{"compound": "a-In-Ga-O (cation ratio In:Ga = 1:1)", "system": "O atom (neighbours Ga at 1.84 Å (which has 4 O), Ga at 1.84 Å (4 O), In at 2.08 Å (5 O)), defect-free quenched configuration #4, spectral broadening 1 eV, measured ZnO peak used as the energy calibration standard", "method": "r2SCAN with half a core hole", "remark": "such values missed their lab check; a learned potential made the glass", "onset of the O K-edge absorption (where the cross-section reaches 0.25 Mb) [eV]": 533.15, "centroid of the O K-edge absorption (over 528 to 548 eV) [eV]": 539.13, "peak energy of the O K-edge absorption (1st of 2 peaks) [eV]": 536.1, "peak energy of the O K-edge absorption (2nd of 2 peaks) [eV]": 539.9}
{"compound": "low-density a-InGaZnO₄ (ρ = 5.53 g/cm³)", "system": "O atom (neighbours Zn at 1.95 Å (which has 4 O), Zn at 1.95 Å (4 O), Zn at 2.02 Å (4 O), Zn at 2.04 Å (4 O); 3.45 Å from the defect) at an O vacancy (charge 0; the missing O was bonded to 1 In, 1 Ga and 1 Zn; nearest metals Zn at 1.4 Å, Ga at 1.7 Å, In at 1.9 Å, Zn at 2.8 Å and Zn at 3.4 Å), spectral broadening 1 eV, measured ZnO peak used as the energy calibration standard", "method": "LAK with a full core hole on r2SCAN geometries", "remark": "such values missed their lab check; a learned potential made the glass", "onset of the O K-edge absorption (where the cross-section reaches 0.25 Mb) [eV]": 532.00, "centroid of the O K-edge absorption (over 528 to 548 eV) [eV]": 538.56, "peak energy of the O K-edge absorption (1st of 4 peaks) [eV]": 533.9, "peak energy of the O K-edge absorption (2nd of 4 peaks) [eV]": 536.6, "peak energy of the O K-edge absorption (3rd of 4 peaks) [eV]": 539.0, "peak energy of the O K-edge absorption (4th of 4 peaks) [eV]": 544.1}
{"compound": "amorphous In-Zn oxide (In:Zn = 1:1)", "system": "O atom (neighbours Zn at 1.93 Å (which has 5 O), Zn at 1.98 Å (4 O), Zn at 2.01 Å (4 O), In at 2.25 Å (6 O)), defect-free, quenched sample 3, 1 eV broadening, energy scale calibrated to ZnO's measured peak", "method": "LAK with a full core hole on r2SCAN geometries", "remark": "such values missed their lab check; a learned potential made the glass", "onset of the O K-edge absorption (where the cross-section reaches 0.25 Mb) [eV]": 531.87, "centroid of the O K-edge absorption (over 528 to 548 eV) [eV]": 538.47, "peak energy of the O K-edge absorption (1st of 3 peaks) [eV]": 534.1, "peak energy of the O K-edge absorption (2nd of 3 peaks) [eV]": 537.6, "peak energy of the O K-edge absorption (3rd of 3 peaks) [eV]": 547.3}
{"compound": "amorphous In-Ga-Zn oxide (In:Ga:Zn = 5:1:3)", "system": "O atom (of a hydroxyl; neighbours In at 2.19 Å (which has 6 O), In at 2.21 Å (6 O), In at 2.44 Å (6 O); H at 0.966 Å; 0.97 Å from the defect) at interstitial H (charge +1; as a hydroxyl; nearest metals Zn at 2.3 Å, In at 2.6 Å, In at 2.7 Å, In at 2.7 Å and Zn at 3.0 Å), 1 eV broadening, energy scale calibrated to ZnO's measured peak", "method": "r2SCAN with a full core hole", "remark": "such values missed their lab check; a learned potential made the glass", "onset of the O K-edge absorption (where the cross-section reaches 0.25 Mb) [eV]": 532.93, "centroid of the O K-edge absorption (over 528 to 548 eV) [eV]": 539.55, "peak energy of the O K-edge absorption (1st of 3 peaks) [eV]": 534.8, "peak energy of the O K-edge absorption (2nd of 3 peaks) [eV]": 541.0, "peak energy of the O K-edge absorption (3rd of 3 peaks) [eV]": 546.8}
{"compound": "amorphous In-Ga-Zn-O (In:Ga:Zn = 4:2:3)", "system": "O atom (neighbours Ga at 1.86 Å (which has 4 O), Ga at 1.90 Å (4 O), In at 2.18 Å (5 O); 2.46 Å from the defect) at an O vacancy (charge 0; the missing O was bonded to 3 In; nearest metals In at 1.6 Å, In at 2.0 Å, In at 2.2 Å, Ga at 3.0 Å and Zn at 3.2 Å), spectral broadening 1 eV, measured ZnO peak used as the energy calibration standard", "method": "LAK with a full core hole on r2SCAN geometries", "remark": "such values missed their lab check; a learned potential made the glass", "onset of the O K-edge absorption (where the cross-section reaches 0.25 Mb) [eV]": 532.40, "centroid of the O K-edge absorption (over 528 to 548 eV) [eV]": 538.67, "peak energy of the O K-edge absorption (1st of 3 peaks) [eV]": 536.2, "peak energy of the O K-edge absorption (2nd of 3 peaks) [eV]": 537.9, "peak energy of the O K-edge absorption (3rd of 3 peaks) [eV]": 547.0}
{"compound": "amorphous In-Ga-Zn-O (In:Ga:Zn = 10:1:1)", "system": "O atom (of a hydroxyl; neighbours In at 2.24 Å (which has 5 O), In at 2.29 Å (6 O), In at 2.34 Å (6 O); H at 0.974 Å; 0.97 Å from the defect) at interstitial H (charge +1; as a hydroxyl; nearest metals In at 2.6 Å, In at 2.7 Å, In at 2.8 Å, Ga at 3.0 Å and In at 3.2 Å), spectral broadening 1 eV, measured ZnO peak used as the energy calibration standard", "method": "r2SCAN with a full core hole", "remark": "such values missed their lab check; a learned potential made the glass", "onset of the O K-edge absorption (where the cross-section reaches 0.25 Mb) [eV]": 533.56, "centroid of the O K-edge absorption (over 528 to 548 eV) [eV]": 538.80, "peak energy of the O K-edge absorption (1st of 2 peaks) [eV]": 535.7, "peak energy of the O K-edge absorption (2nd of 2 peaks) [eV]": 541.5}
{"compound": "amorphous In-Ga-Zn-O (In:Ga:Zn = 1:2:1)", "system": "O atom (of a hydroxyl; neighbours Zn at 1.94 Å (which has 4 O), Ga at 1.96 Å (5 O), Zn at 2.23 Å (5 O); H at 0.978 Å; 0.98 Å from the defect) at interstitial H (charge +1; as a hydroxyl; nearest metals Ga at 2.3 Å, Zn at 2.4 Å, Ga at 2.5 Å, Zn at 2.7 Å and Ga at 2.9 Å), spectral broadening 1 eV, measured ZnO peak used as the energy calibration standard", "method": "r2SCAN with half a core hole", "remark": "such values missed their lab check; a learned potential made the glass", "onset of the O K-edge absorption (where the cross-section reaches 0.25 Mb) [eV]": 534.55, "centroid of the O K-edge absorption (over 528 to 548 eV) [eV]": 540.34, "peak energy of the O K-edge absorption (1st of 2 peaks) [eV]": 538.3, "peak energy of the O K-edge absorption (2nd of 2 peaks) [eV]": 544.0}
{"compound": "amorphous-phase In₂O₃", "system": "O atom (neighbours In at 2.08 Å (which has 4 O), In at 2.19 Å (4 O), In at 2.24 Å (5 O), In at 2.29 Å (7 O); 2.55 Å from the defect) at an O vacancy (charge 0; the missing O was bonded to 3 In; nearest metals In at 1.8 Å, In at 1.8 Å, In at 2.5 Å, In at 3.4 Å and In at 3.7 Å), spectral broadening 1 eV, measured ZnO peak used as the energy calibration standard", "method": "r2SCAN with half a core hole", "remark": "such values missed their lab check; a learned potential made the glass", "onset of the O K-edge absorption (where the cross-section reaches 0.25 Mb) [eV]": 530.76, "centroid of the O K-edge absorption (over 528 to 548 eV) [eV]": 538.25, "peak energy of the O K-edge absorption (1st of 4 peaks) [eV]": 533.6, "peak energy of the O K-edge absorption (2nd of 4 peaks) [eV]": 535.7, "peak energy of the O K-edge absorption (3rd of 4 peaks) [eV]": 540.9, "peak energy of the O K-edge absorption (4th of 4 peaks) [eV]": 543.8}